We ran HSE06 hybrid DFT on the Sc-Ag-Ga compound ScAgGa (space group P$\bar{6}$m2) (+0.75% [1$\bar{1}$00] uniaxial strain) and found that its lowest optical phonon at the zone centre (negative if imaginary) is 93.41 cm⁻¹.